Computed values

Task: estimate the transition-state theory on r²SCAN+rVV10 result for the reaction C5H7O2* + H2 → Hacac + H* at a full inhibitor layer of acetylacetone (enol) (bound by Hacac → C5H7O2* + ½ H2; 3.4 per nm²) on clean TiN (100) facet (in-plane cell area 1.78 nm², pressure of the gas 10 Pa) (remark: this method missed its lab check on layers' densities and losses).
Answer: Arrhenius activation energy of the reaction from the adsorbed state (250 °C) 1.21 eV, log10 of the prefactor of the reaction from the adsorbed state in s⁻¹ (250 °C) 11.8, log10 of the rate constant of the reaction from the adsorbed state in s⁻¹ (250 °C) 0.2, log10 of the reverse rate constant in s⁻¹ (250 °C) 12.7, Arrhenius activation energy of desorption of the gaseous product (250 °C) 1.16 eV and log10 of the prefactor of desorption of the gaseous product in s⁻¹ (250 °C) 19.5

Task: estimate the r²SCAN ΔSCF on r²SCAN+rVV10 geometries result for an N atom (in C6H18HfN3; bonded to 2 C and Hf, and to Ir of the surface; one of 2 alike) of the adsorbed product of the step Hf(NMe2)4 → Hf(NMe2)3* + NMe2* on Ir(111) (clean surface) (at a coverage of 0.98/nm²) (remark: not checked against measurements; the product may have lower forms).
Answer: core-level N 1s binding-energy shift (relative to N bonded to 2 C and Hf in gaseous Hf(NMe2)4, after adding the adsorbate-free surface's work function) 1.19 eV, initial-state part of the N 1s shift (relative to N bonded to 2 C and Hf in gaseous Hf(NMe2)4, after adding the adsorbate-free surface's work function) 3.61 eV and final-state (screening) part of the N 1s shift (relative to N bonded to 2 C and Hf in gaseous Hf(NMe2)4, after adding the adsorbate-free surface's work function) -2.42 eV

Task: estimate the RPBE on rescaled r²SCAN geometries result for a freestanding 0.57-nm-thick (110)-oriented thin film of copper dialuminide (CuAl$_2$) in I4/mcm (5-layer slab, Al-terminated on both sides, outermost Al–Al interlayer spacing 1.35 Å before relaxation, ordered Cl adlayer on the top surface at 4.9 atoms/nm²).
Answer: density of states at the Fermi level (per atom of the conductor) 0.472 states/(eV atom)

Q: What does r2SCAN meta-GGA give for an O atom (neighbours Ga at 1.82 Å (which has 4 O), Zn at 1.92 Å (3 O), Zn at 2.11 Å (6 O), Zn at 2.14 Å (5 O); 5.15 Å from the defect) at an O vacancy holding one H (charge 0; as H on metal; the missing O was bonded to 3 In and 1 Ga; nearest metals Ga at 1.7 Å, In at 2.0 Å, In at 2.3 Å, In at 2.5 Å and Ga at 3.4 Å) in amorphous InGaZnO4 (remark: a learned potential made the glass; this form is never the stable one in HSE06)?
A: The net s spin on the atom (in its PAW sphere) is 0.005 electrons and the net p spin on the atom (in its PAW sphere) is 0.057 electrons.

Q: What does HSE06 hybrid DFT give for a Sn substitutional on Si (Sn$_{\mathrm{Si}}$) in beta-trisilicon tetranitride (charge -1, spin 1/2, about Cs symmetry, nucleus: Sn with 4 N at 2.03 to 2.11 Å, part of the defect and with the most spin) (remark: this charge is never the stable one; the isotropic part lacks core polarization)?
A: The principal ¹¹⁹Sn hyperfine value (smallest in size) is -11247 MHz, the principal ¹¹⁹Sn hyperfine value (middle in size) is -11251 MHz and the principal ¹¹⁹Sn hyperfine value (largest in size) is -11852 MHz.

Task: estimate the ωB97M-V/C-PCM//B3LYP-D4 result for Ga–As oxidation by H$_2$O$_2$(aq) in GaAs modeled as the GaCl$_2$(H$_2$O)-AsH$_2$ cluster (1 M etchant, +3 explicit H2O, multi-step oxidation) (remark: this method missed its lab check; probably too high, as this functional overestimates saddles with a long O-O bond; includes the metal's uptake of water; the metal may hold too few waters).
Answer: Gibbs energy of the first transition state relative to the separated reactants (As-O forms, O-O breaks and 3 H transfers, 25 °C) 101.0 kJ/mol

Q: What does r²SCAN-D4//ωB97X-D3(BJ) give for gaseous ReH3 (name: rhenium trihydride) (remark: the singlet is spin-contaminated, so the true gap may differ much; a ground state's spin is unsure)?
A: The electronic energy of the singlet relative to the quintet is 0.42 eV.

Q: What does r²SCAN+rVV10 give for the etch step *RuO2 + *O → RuO3(g) (the Ru is an adatom, and takes O from the terrace) on Ru(0001) with 8.9×10¹⁴ O/cm² on its terrace (lateral cell area of 1.01 nm²)?
A: The Ru-O distance at the transition state (a bond that the reaction forms) is 2.15 Å, the Ru-O distance at the transition state (a bond that the reaction breaks, shorter of two) is 2.11 Å, the Ru-O distance at the transition state (a bond that the reaction breaks, longer of two) is 2.38 Å and the lower bound on the transition state's imaginary frequency is 186 cm-1.

Q: What does PBEsol ΔSCF on r²SCAN+rVV10 geometries give for a surface W atom (bonded to H and 10 W, and to 2 C of the adsorbate; 0.1 Å above the adsorbate-free surface's top heavy atom; one of 2 alike) beside reacted AlEt3 (split into C2H5Al (on W) and 2 × C2H5 (on W)) on W(110) (clean surface) (at a coverage of 0.88/nm²) (remark: its lab check passed, but had no case like this; other products may be lower)?
A: The core-level W 4f7/2 binding energy (from the Fermi level, calibrated to one measured line) is 31.40 eV and the core-level W 4f7/2 binding-energy shift (relative to the substrate's own line) is 0.01 eV.

Q: What does ωB97M-V//ωB97X-D3(BJ) give for the gas-phase dissociation C3F6⁺ → CF3CCF2⁺ (rearranged) + F (parent molecule: hexafluoropropene) (remark: not checked against measurements)?
A: The dissociation energy at 0 K is 2.49 eV.

Task: estimate the r2SCAN meta-GGA result for hexagonal layered AlN with the atomic layers fixed flat (-2% biaxial strain relative to the wurtzite phase's (0001) plane) (remark: not checked against measurements).
Answer: energy relative to the wurtzite film 611.4 meV per formula unit

Q: What does optB88-vdW//r²SCAN+rVV10 give for tetrakis(dimethylamido)hafnium adsorbed on a full inhibitor layer of tris(dimethylamino)(methyl)silane (bound by SiMe(NMe2)3 + H* → SiC5H15N2* + C2H7N; 1.4 per nm²), less one molecule per cell, on amorphous SiO2 with 4.1 OH per nm² (1.45 nm² cell) (remark: not checked against measurements; one patch of a glass that a learned potential made; the slab has a lower form)?
A: The molecular adsorption energy (negative if bound) is -1.58 eV.

Task: estimate the RPBE//r²SCAN+rVV10 result for the reaction Cl(g) + H* → HCl(g) (abstraction by a radical) at a surface Ge atom next to Ge on Si(001)-(2×1)-H surface (2.36 nm² slab cell) (remark: not checked against measurements).
Answer: reaction energy (from the separated reactants to the separated products) -1.47 eV, reaction energy (from the separated reactants to the adsorbed products, before desorption) -1.39 eV and desorption energy of the gaseous product -0.08 eV

Q: What does transition-state theory on HSE06-D3(BJ)//r²SCAN+rVV10 give for the reaction [C2H3O2]* + HfCl4 → Cl* + [C2H3O2]HfCl3* at a full inhibitor layer of acetic acid (bound by AcOH + OH* → C2H3O2* + H2O; 5.6 per nm²), less one molecule per cell, on Cu$_2$O(100) with bridging OH at an areal density of 5.6/nm², standing in for copper's native oxide (in-plane cell area 1.43 nm², pressure of the gas 10 Pa) (remark: not checked against measurements; the product can fall back, so it assumes a further step that takes 1 s; with estimated vibrations)?
A: The log10 of the net rate per site in s⁻¹, ignoring competing reactions (150 °C) is -5.1, the log10 of the net rate per site in s⁻¹, ignoring competing reactions (250 °C) is -4.1 and the log10 of the net rate per site in s⁻¹, ignoring competing reactions (350 °C) is -3.5.

Task: estimate the LDA on r²SCAN+rVV10 geometries result for a free-standing (001) film of 2 cation layers cut from tetragonal (P42/nmc) HfO2 (indexed on a 3.6 × 3.6 × 5.2 Å cell, with 2 × (O replaced by 2 F) on each face per 25 Å² cell) (remark: not checked against measurements; the film left that phase as it relaxed, and what it became depends on the search; the bare film was held to its symmetry).
Answer: energy change from the bare film (per O replaced by 2 F, taking up HF and giving off H2O, negative if favorable) -2.459 eV

Task: estimate the HSE06 ΔSCF on r²SCAN+rVV10 geometries result for an O atom (bonded to C and Si) of gaseous methoxytrimethylsilane (SiMe3(OMe)) (isolated-molecule calculation).
Answer: core-level O 1s binding energy (from the vacuum level, calibrated to one measured line) 537.55 eV and core-level O 1s binding-energy shift (relative to O bonded to 2 H in gaseous H2O) -2.35 eV

Q: What does rev-vdW-DF2 give for the reaction Ni(iPr-amd)2* → Ni(CH3CH(CH2)NC(CH3)NCH(CH3)CH3)(iPr-amd)* + H* on Al/Ni-terminated NiAl(110) precovered with 2.4 CH3 per nm² (1.64 nm² cell, iPr-amd: N,N'-diisopropylacetamidinate) (remark: this method missed its lab check on clean surfaces' barriers)?
A: The activation barrier from the adsorbed reactant is 1.13 eV.

Task: estimate the r2SCAN meta-GGA result for Al_Zr-V_Zr pair in zirconium trialuminide (Al$_3$Zr) in I4/mmm (Al3Zr-type structure) (remark: this method missed its lab check on diffusion in compounds; a lower path may exist).
Answer: migration barrier (in the basal plane) 3.47 eV, activation energy of diffusion, formation plus migration (in the basal plane, stoichiometric crystal at 300 °C) 7.10 eV, migration barrier (along c) 5.09 eV and activation energy of diffusion, formation plus migration (along c, stoichiometric crystal at 300 °C) 8.72 eV

Q: What does HSE06 ΔSCF on r²SCAN+rVV10 geometries give for a C atom (in C5H7O2; bonded to H and 2 C) of reacted acetylacetone (enol) (split into C5H7O2 (on Ga) and H (on N)) on bare GaN(10-10) (coverage 1.01 per nm²) (remark: its lab check passed, but had no case like this; other products may be lower)?
A: The core-level C 1s binding energy (from the vacuum level of the adsorbate-free surface, calibrated to one measured line) is 289.22 eV.

Task: estimate the r²SCAN+rVV10 result for a single Ne atom on freestanding graphene with a pore formed by removing one C₆ ring and replacing the 6 edge atoms with O (TS geometry for crossing the membrane).
Answer: harmonic wavenumber of the guest with the sheet held still (highest mode) 120 cm-1

Task: estimate the HSE06 on r²SCAN geometries result for an In atom (bonded to 6 O and 1 H; to 6 O without the defect; 2.00 Å from the defect) at interstitial H (charge -1; as H on metal; nearest metals In at 1.7 Å, In at 2.0 Å, Ga at 2.6 Å, Ga at 2.7 Å and Ga at 3.5 Å) in amorphous In-Ga-Zn oxide (In:Ga:Zn = 3:2:1) (remark: such values missed their lab check, which had only other elements; a learned potential made the glass; usually not the lowest form at this charge).
Answer: quadrupole coupling C_Q of ¹¹⁵In 173 MHz

Task: estimate the GGA-PBEsol result for Pca2₁ HfO$_2$ with In on 3.12% and Nb on 3.12% of the cation sites (unstressed, one Hf$_{30}$InNbO$_{64}$ special quasi-random structure, single-domain, long axis labelled 1, positive 3 along the polarization relative to the fluorite parent phase) (remark: not checked against measurements).
Answer: elastic constant C44 89 GPa, elastic constant C55 90 GPa and elastic constant C66 130 GPa

Task: estimate the GGA-PBEsol result for LuOs$_2$ in P6$_3$/mmc (remark: not checked against measurements).
Answer: squared Drude plasma energy (along a) 11.4 eV² and squared Drude plasma energy (along c) 28.4 eV²

Q: What does r²SCAN+rVV10 give for the reaction GeH3* + H* → GeH2* + H2(g) (elimination from an adsorbed fragment; the group's H leaves with the other site's H) at two bonded surface atoms (Si-GeH3 and Si-H) on H/Si(110) surface, H-covered everywhere but the reaction site (1.25 nm² slab cell)?
A: The H-H distance at the transition state (a bond that the reaction forms) is 0.80 Å, the Ge-H distance at the transition state (a bond that the reaction breaks) is 2.26 Å, the Si-H distance at the transition state (a bond that the reaction breaks) is 2.32 Å and the lower bound on the transition state's imaginary frequency is 178 cm-1.